First-principles data

- monoclinic Ti3Cu2O8 in C2/m: r2SCAN+U min ω_opt(Γ) 95 cm^-1
- cubic V2ZrO7 in Pa-3: DFT (r2SCAN) ρ 2.86 g/cc, E_hull (compound itself excluded from the hull) -35 meV per atom, cohesive energy (E_coh) 6.38 eV per atom; vs lab value: density 3.0223 g/cm³ (cubic, ceramic, 300 K, XRD Rietveld refinement)
- monoclinic Ti6Ga2O13 in C2/m: r2SCAN with independent particles and HSE06's gap, where absorption reaches 1 per μm (remark: by direct transitions alone, 0.13 eV above the indirect gap) threshold energy hν for an absorption coefficient of 1 per micron 2.85 eV
- tetragonal BeZnS2 in I-42d, temperature: 300: r2SCAN+rVV10 maximum directional lattice thermal conductivity at 300 K from the Boltzmann transport equation with r2SCAN 22.55 W/(m·K), isotopically pure average lattice thermal conductivity at 300 K (r2SCAN, BTE) 23.59 W/(m·K), four-phonon scattering fraction for heat-carrying modes at 300 K from the Boltzmann transport equation with r2SCAN 7.2 %, phonon mean-free-path at a normalised accumulated thermal conductivity of 0.5 at 300 K (Peierls–Boltzmann equation, r²SCAN) 262.2 nm, BTE-calculated LTC along the a axis at 300 K using r2SCAN 22.55 W/(m·K), lattice thermal conductivity along the b axis at 300 K (BTE, r2SCAN) 22.55 W/(m·K)
- orthorhombic ULi3F6 in Cmcm: hybrid DFT (HSE06) volume per atom 10.7 Å³ per atom
- monoclinic HfEr2S5 in C2/m: DFT (r2SCAN) (remark: 4f moments left out) net magnetization 0.00 μB/atom
- AsTe2 in P-3m1: r2SCAN+D4 E_form 0.09 eV per atom
- monoclinic Te5S in C2, temperature: 300, bands: hse06, carriers: holes, doping: 19: perturbation theory (r2SCAN) electronic dielectric constant supplied to AMSET 23.5
- trigonal Cu2SrS2 in P-3m1: hybrid DFT (HSE06) E_form -1.10 eV per atom
- hexagonal Re4VN3 in P6_3/mmc: DFT (r2SCAN) maximum magnetic moment on an individual atom 1.05 Bohr magnetons, magnetization 0.00 T, magnitude of the spin polarisation P at the Fermi energy 0.00 %, lowest energy among non-FM spin configurations, referenced to FM -82.7 meV per magnetic atom
- Li5Nb5WO18 in P1: hybrid DFT (HSE06) volume per atom 11.9 Å³ per atom
- Te4S in P3221, temperature: 300, bands: hse06, carriers: holes, doping: 19: strained cells' stresses (r2SCAN+rVV10) longitudinal modulus M passed to AMSET 40 GPa
- Y3GeS2 in P3112: DFT (r2SCAN) net magnetization 0.00 μB/atom
- In3O4 in Fd-3m, (311) surface: r2SCAN+rVV10 vacuum work function 3.94 eV
- hexagonal AlW2Nb2C3(10-10) surface in P6_3/mmc: DFT (r2SCAN) vacuum work function 3.80 eV
- LaSc2IrTe6 in Cmc21: hybrid DFT (HSE06) volume per atom 32.8 Å³ per atom